rhombohedral Bi1 O6 Pb1 Sc1 Sr1 (R3) by HSE06 (remark: doubtful: the cell and its end members may not have kept one structure) -> excess enthalpy over a mechanical mixture of R-3 Sr2ScBiO6 and R-3 Pb2ScBiO6 -3.323 meV/atom